Calculated properties

With r²SCAN+rVV10, we obtain for the band of the Si-O stretch of OH bonded to Si (mixed with the Si-O stretch of O bonded to Hf and Si; the higher in wavenumber of 2 such; one mode per cell) at the reacting site after the step O-H* + O-HfCl3* → (O)2HfCl2* + HCl (earlier: HfCl4 binds at O-H and loses Cl as HCl) on amorphous SiO2 with 4.1 OH per nm² (1.5 nm² cell) (remark: not checked against measurements; one small patch, and a learned potential made the glass; the product may have lower forms) an infrared intensity (per cell, field normal to the surface) of 35 km/mol.